{"formula": "Fe2Pt3Ni3", "sg": "C2/m", "xc": "MACE-MPA-0 (machine-learned potential)", "remark": "without LO-TO splitting", "highest phonon wavenumber at q = 0 (without LO–TO splitting) [1/cm]": 266}
{"formula": "Li2TaSbO6", "sg": "R-3", "xc": "SevenNet-0 (machine-learned potential)", "remark": "without LO-TO splitting", "highest phonon wavenumber at q = 0 (without LO–TO splitting) [1/cm]": 814}